First-principles data

LaBiO4 (001) (C2/c), 6.2 Å film
functional: HSE06 hybrid DFT
E_vac − E_VBM: 6.5 eV

ordered Sr0.75Ca0.25S (110) (P4/mmm), 5.9 Å film
functional: r2SCAN+D3(BJ)-ATM
E_vac − E_VBM: 4.8 eV

CaMgSb2, slab model of the (100) surface, about 9 Å thick ({100} on the underlying tetragonal axes), with Cd for the outermost Mg
functional: HSE06 hybrid DFT
E_vac − E_VBM: 4.1 eV

Y2Cu2O5 (C2/m), (010) surface, 5.8 Å film
functional: r2SCAN+rVV10+SOC
E_vac − E_VBM: 4.3 eV

CsSrBi (100) (P4/nmm), 11.4 Å film
functional: r2SCAN meta-GGA
E_vac − E_VBM: 2.9 eV

Ca4PbTe5 (110) (I4/mmm), 9.5 Å film
functional: HSE06 hybrid DFT
E_vac − E_VBM: 4.8 eV

SrTe2 (I4/mcm), (100) surface, 6.9 Å film
functional: r2SCAN meta-GGA
E_vac − E_VBM: 5.4 eV

RaPo3 (100) (P4/mbm), 12.3 Å film
functional: HSE06 hybrid DFT
E_vac − E_VBM: 5.0 eV

In2Ga4Te3S3, two-dimensional (2D) nanosheet
functional: r2SCAN meta-GGA
remark: doubtful
E_vac − E_VBM: 5.8 eV

Mg2RuH6 (Fm-3m), (111) surface, 15.2 Å film
functional: HSE12
E_vac − E_VBM: 6.4 eV

Ga6Te5Se, Hg substituting for Ga (site 2 of 6) in a sheet, 1 in 18
functional: HISS
remark: doubtful
E_vac − E_VBM: 5.7 eV

Hg3STe2 (100) (Cmc21), 6.7 Å film
functional: HSE03
E_vac − E_VBM: 5.8 eV